Computed values

In substituting for Ga (site 1 of 2) in Ga4Al2P3As3 in P-4m2 (1 in 16) was studied in HSE06, where its ΔE$_{sub}$ equals 0.4 eV.
Within LDA, Se on the Te site (next to 6 Te) in PbTe$_{3}$ in P4/nmm, No. 129 (substitution level 1/24) (remark: doubtful: it includes the strain energy of another functional's geometry) is found to have a ΔE$_{sub}$ of 0.2 eV.
Ge on the P site (site 1 of 2) in B$_{7}$P$_{2}$As$_{3}$Sb$_{2}$ in R3m, No. 160 (substitution level 1/6) was studied in PBEsol (remark: doubtful), where its ΔE$_{sub}$ equals 1.2 eV.
Cu on the Mg site (site 2 of 2) in Mg$_{2}$Cd$_{3}$Zn$_{3}$S$_{8}$ in Pm, No. 6 (substitution level 1/4) was studied in SevenNet-l3i5+D3(BJ) (machine-learned potential), where its ΔE$_{sub}$ equals 2.9 eV.
Ge on the Al site (site 2 of 3) in CoAl$_{5}$ in P$\bar{3}$m1, No. 164 (substitution level 1/20) was studied in rVV10, where its ΔE$_{sub}$ equals 0.6 eV.
Within PET-OMat-S (machine-learned potential), Zr on the Ta site in TaVPd$_{6}$ in P4/mmm, No. 123 (substitution level 1/4) is found to have a ΔE$_{sub}$ of -1.5 eV.
Within r2SCAN, Ga substituting for Cu in CuCr2O4 in I41/amd (1 in 4) is found to have a ΔE$_{sub}$ of -3.0 eV.
Within PBEsol, Mn substituting for Ti in D019 Ti3In in P63/mmc (1 in 18) is found to have a ΔE$_{sub}$ of 0.8 eV.
Within r²SCAN+rVV10, Ag substituting for Ni in BaNiGa2 in Cmcm (1 in 8) (remark: doubtful: it includes the strain energy of another functional's geometry) is found to have a ΔE$_{sub}$ of 0.5 eV.
Within MACE-MPA-0 (machine-learned potential), In on the Zn site (next to 12 Zn) in TaZn$_{7}$ in Fm$\bar{3}$m, No. 225 (substitution level 1/28) is found to have a ΔE$_{sub}$ of 0.5 eV.
Within HSE06, Sr on the Gd site in zircon gadolinium vanadate (substitution level 1/6) (remark: doubtful: it includes the strain energy of another functional's geometry) is found to have a ΔE$_{sub}$ of 5.3 eV.
Within r²SCAN+SOC, Cu substituting for Mg (12-fold site) in Mg6ZnIn2 in P-62m (1 in 18) (remark: doubtful: it includes the strain energy of another functional's geometry) is found to have a ΔE$_{sub}$ of 0.5 eV.
Within PET-MAD-S 1.6 (machine-learned potential), Rb on the Ba site in BaSrGe$_{2}$ in Pmc2$_{1}$, No. 26 (substitution level 1/8) is found to have a ΔE$_{sub}$ of 1.3 eV.
Within BEEF-vdW, Te on the Cl site in strontium copper oxychloride (Sr$_{2}$CuO$_{2}$Cl$_{2}$) in I4/mmm, No. 139 (substitution level 1/10) (remark: doubtful: it includes the strain energy of another functional's geometry) is found to have a ΔE$_{sub}$ of 3.7 eV.
Mo substituting for Ti in Ba2TiFeO6 in Fm-3m (1 in 4) was studied in HSE06 (remark: doubtful: it includes the strain energy of another functional's geometry), where its ΔE$_{sub}$ equals -0.7 eV.
Within LDA, Li on the K site in RbKHgTe in F$\bar{4}$3m, No. 216 (substitution level 1/8) (remark: doubtful: it includes the strain energy of another functional's geometry) is found to have a ΔE$_{sub}$ of 0.5 eV.
Mo on the Ti site in Ti$_{2}$ZnN MAX phase (substitution level 1/16) was studied in LDA (remark: doubtful: it includes the strain energy of another functional's geometry), where its ΔE$_{sub}$ equals 1.5 eV.
Pd substituting for Rh in MgScRhZn in F-43m (1 in 8) was studied in PBEsol, where its ΔE$_{sub}$ equals -0.3 eV.
Within r²SCAN+D3(BJ), Ge on the P site (site 2 of 5) in In$_{5}$AlP$_{5}$Sb in P3m1, No. 156 (substitution level 1/15) is found to have a ΔE$_{sub}$ of 1.3 eV.
As substituting for Te (next to 2 Cd and 2 Zn) in Cd3ZnS2Te2 in Pmm2 (1 in 8) was studied in HSE06, where its ΔE$_{sub}$ equals 1.6 eV.
I substituting for Cl in BaBi4O6Cl2 in I4/mmm (1 in 4) was studied in PET-OMAD-S (machine-learned potential) (remark: doubtful: it includes the strain energy of another functional's geometry), where its ΔE$_{sub}$ equals 0.7 eV.
Within SevenNet-0 (machine-learned potential), Co on the Ir site (site 2 of 2) in TaIr in Pmma, No. 51 (substitution level 1/12) is found to have a ΔE$_{sub}$ of 1.2 eV.
Within r2SCAN, Au substituting for Ag in Ca2Ni3AgSb4 in P-4m2 (1 in 4) is found to have a ΔE$_{sub}$ of -0.3 eV.
Within r2SCAN, Co on the Ge site (site 1 of 2) in Pt$_{2}$Ge in P31m, No. 157 (substitution level 1/9) (remark: doubtful) is found to have a ΔE$_{sub}$ of 1.7 eV.